DFT results

amorphous HfO2 surface with F at an areal density of 6.7 atoms/nm², intact adsorbed GaMe3, coverage 0.84 × 10¹⁴ cm⁻² by r²SCAN on r²SCAN+rVV10 geometries (remark: one small patch, and a learned potential made the glass; the surface is metastable, as it has a lower form) => adsorption-induced vacuum level shift ΔE_vac (relative to the surface without adsorbate) -0.16 eV